DFT results

## 3C-silicon carbide, K_{i} migration, q = +1, unpaired electrons: 2
HSE results
remark: If the spin changes on the way, to 0 unpaired electrons, the barrier in r2SCAN could be as low as 1.42 eV; If the spin changes on the way, to 0 unpaired electrons, the barrier in HSE06 could be as low as 1.24 eV; this method missed its lab check
migration energy for three-dimensional diffusion: 1.62 eV

## bulk 2H-tungsten disulfide, diffusion of the Cl_{S}-V_{S} complex, q = +1
HSE results
remark: At the highest saddle the closed shell isn't the lowest electronic state
barrier to migration along, but not necessarily only along, [1 0 0]: 3.38 eV
highest transition-state energy among solute hops: 3.27 eV

## InGaAs2, Zn migration by the interstitial mechanism, ordered zinc-blende, charge +2
RPA+ on HSE06's orbitals results
remark: The program warned of gap_may_close
energy barrier for diffusion within the (0 0 1) plane: 0.72 eV

## zinc-blende boron arsenide, Cr_{i} migration, q = 0
RPA+ on r2SCAN's orbitals results
remark: At the highest saddle the closed shell isn't the lowest electronic state; If the spin changes on the way, to 4 unpaired electrons, the barrier in r2SCAN could be as low as 1.86 eV; If the spin changes on the way, to 4 unpaired electrons, the barrier in HSE06 could be as low as 1.51 eV; If the spin changes on the way, to 2 unpaired electrons, the barrier in r2SCAN in the smaller cell could be as low as 2.58 eV; r2SCAN's own value at that k-point differs by 0.39 eV from that with the cell's usual sampling, so the defect's levels disperse or its state differs; this method missed its lab check
migration energy for three-dimensional diffusion: 3.43 eV

## wurtzite aluminum nitride, diffusion of the La_{Al}-V_{Al} complex, q = -3
HSE results
remark: this method missed its lab check
energy barrier for diffusion within the (0 0 1) plane: 3.27 eV

## rock-salt magnesium oxide, diffusion of the In_{Mg}-V_{Mg} complex, q = -1
HSE results
remark: this method missed its lab check
migration energy for three-dimensional diffusion: 2.27 eV

## rutile germanium dioxide, Ru_{i} migration, q = +2
HSE results
migration energy (E_m) parallel to [1 0 0]: 2.72 eV

## GaAs in F-43m, V migration by the interstitial mechanism, zinc-blende, charge +2, unpaired electrons: 3
HSE results
migration barrier in all three dimensions: 1.50 eV

## polar orthorhombic hafnium oxide, In_{i} migration, q = +3
r²SCAN results
remark: r2SCAN's barrier changed by +0.53 eV from the smaller supercell to the larger, so it may not be converged in the cell's size; this method missed its lab check
energy barrier to migration along [0 0 1]: 2.17 eV

## zinc-blende boron nitride, Ni_{i} migration, q = +2, unpaired electrons: 2
r²SCAN results
remark: this method missed its lab check
migration energy for three-dimensional diffusion: 1.27 eV

## θ-alumina, Mg_{i} migration, q = +2
r²SCAN results
migration energy (E_m) parallel to [0 1 0]: 0.50 eV
(2 0 -1) in-plane migration barrier (upper bound): 0.93 eV
3D migration energy E_m (upper bound): 1.48 eV

## wurtzite gallium nitride, O_{i} migration, q = 0
RPA+ on r2SCAN's orbitals results
remark: this method missed its lab check
energy barrier for diffusion within the (0 0 1) plane: 1.79 eV

## rutile titanium dioxide, diffusion of the C_{O}-V_{O} complex, q = 0
CCSD(T) embedded in RPA+ results
remark: The test that the top is a first-order saddle didn't settle; In earlier runs, with structures that HSE06 relaxed itself, its barrier was 1.49 eV, so r2SCAN's may not suit this or the later methods; this method missed its lab check
migration energy for three-dimensional diffusion: 1.61 eV

## ordered zinc-blende SiGe, Ga_{i} migration, q = +1
HSE results
migration barrier in all three dimensions: 1.47 eV

## cuprite cuprous oxide, Ni_{i} migration, q = 0
r²SCAN results
remark: At the highest saddle the closed shell isn't the lowest electronic state
migration barrier in all three dimensions: 0.54 eV

## Sn3GeO5 in P21, Sn migration by the interstitial mechanism, charge: 2, path: the easiest
HSE06 on a learned potential's paths results
barrier height for migration: 0.29 eV

## fluorite-type calcium fluoride, diffusion of the In_{Ca}-V_{Ca} complex, q = -1
r²SCAN results
migration barrier in all three dimensions: 2.41 eV
highest transition-state energy among solute hops: 2.41 eV

## monoclinic zirconia, Li_{i} migration, q = +1
RPA+ on r2SCAN's orbitals results
remark: this method missed its lab check
energy barrier for diffusion within the (1 0 0) plane: 1.17 eV

## C, B migration by the interstitial mechanism, diamond-cubic, charge -1, unpaired electrons: 2
RPA+ on HSE06's orbitals results
remark: The program warned of lost_moment
migration energy for three-dimensional diffusion: 4.03 eV

## tetragonal tin monoxide, Ag_{i} migration, q = +1
RPA+ on r2SCAN's orbitals results
remark: this method missed its lab check
energy barrier for diffusion within the (0 0 1) plane: 0.34 eV

## zinc-blende ZnTe, F_{i} migration, q = -1
RPA+ on r2SCAN's orbitals results
remark: this method missed its lab check
migration energy for three-dimensional diffusion: 0.96 eV

## orthorhombic yttrium fluoride, Pt_{i} migration, q = 0
r²SCAN results
migration energy (E_m) parallel to [0 1 0]: 1.06 eV
3D migration energy E_m (upper bound): 1.32 eV

## wurtzite zinc oxide, Ge_{i} migration, q = +4
r²SCAN results
remark: In r2SCAN a form with the displaced host atom further from the guest, or the host further rearranged, lies up to 0.5 eV below the lowest compact form
migration energy barrier E_m parallel to the (0 0 1) plane: 1.57 eV
3D migration energy E_m (upper bound): 1.68 eV

## zinc-blende gallium phosphide, Au_{i} migration, q = -1
HSE results
migration energy for three-dimensional diffusion: 1.21 eV

## zinc-blende ZnS, As_{i} migration, q = -1
HSE results
migration barrier in all three dimensions: 0.58 eV

## diamond-cubic silicon, K_{i} migration, q = +1
RPA+ on HSE06's orbitals results
migration energy for three-dimensional diffusion: 1.51 eV

## orthorhombic disilicon dinitride oxide, Mo_{i} migration, q = +2, unpaired electrons: 4
r²SCAN results
migration energy (E_m) parallel to [0 0 1]: 0.47 eV

## YOF in R-3m, Si migration by the vacancy mechanism, rhombohedral, on Y's site, paired with a vacancy of Y, charge -2
r²SCAN results
migration energy barrier E_m parallel to the (0 0 1) plane: 3.00 eV
highest transition-state energy among solute hops: 2.17 eV
3D migration energy E_m (upper bound): 5.47 eV

## C54 titanium digermanide in #70, germanium vacancy migration, path: the easiest
r2SCAN on a learned potential's paths results
barrier height for migration: 0.22 eV

## rhombohedral lithium tantalate, C_{i} migration, q = +4
HSE results
remark: In r2SCAN a form with the displaced host atom further from the guest, or the host further rearranged, lies up to 0.2 eV below the lowest compact form
migration barrier in all three dimensions: 1.67 eV

## zinc-blende gallium antimonide, Co_{i} migration, q = +1, unpaired electrons: 2
r²SCAN results
remark: The search reached its limit of time before it had tried every likely hop, so a lower path is likelier than usual
migration barrier in all three dimensions: 0.43 eV

## InGaZnO4, N migration by the interstitial mechanism, ordered crystalline, charge +3
CCSD(T) embedded in RPA+ results
remark: this method missed its lab check
energy barrier to migration along [0 1 0]: 0.99 eV